First-principles data

When orthorhombic Sm2Te3 (Immm, no. 71) is calculated with r²SCAN+rVV10, the mass density is 6.17 g/cm³ and the energy relative to competing phases is 51 meV atom⁻¹. Measurements on Sm2Te3 (orthorhombic, Pnma) find a density of 7.31 g/cm³.

When monoclinic Ba3LaS4 (P2/c, no. 13) is calculated with HSE06, the calculated electronic band gap is 0.00 eV.